* SiGe (space group F-43m) doped with 8.7×10²⁰ cm⁻³ Bi occupying 3.7% of the Si sublattice, ordered alloy, periodic array of neutral dopants, at the undoped r2SCAN lattice, no spin-orbit coupling: r²SCAN (remark: not checked against measurements; the Fermi level is uncertain) Fermi level above the conduction band edge 0.265 eV
* InP (F-43m) with Si on 1.56% of the In sites (3.1×10²⁰ cm⁻³), periodic array of neutral dopants, at the undoped r2SCAN+rVV10 lattice, no spin-orbit coupling: TASK on r²SCAN geometries (remark: not checked against measurements) Fermi level above the conduction band edge (undoped host with as many electrons in rigid bands) 0.641 eV, density of states at the Fermi level (undoped host with as many electrons in rigid bands) 2.7e+21 per eV per cm³